surface reaction N2H4(ads) + O(ads) → NH2NH(ads) + OH(ads) on Mo(110)
functional: r2SCAN+rVV10//rev-vdW-DF2
remark: the same calculation in rev-vdW-DF2 missed its lab check; the barrier may be too low, as DFT didn't follow the whole path
activation barrier from the separately adsorbed reactants: 0.74 eV

surface reaction Ru(CH2CHCHCH2)(CO)3(ads) + O(ads) → Ru(CO)3(ads) + CH2CHCHCH2O(ads) on Ru(0001)
functional: RPBE//rev-vdW-DF2
remark: the saddle is only one stage's, and another may be higher; a much lower path may exist; DFT didn't follow the whole path
activation barrier from the separately adsorbed reactants: 2.63 eV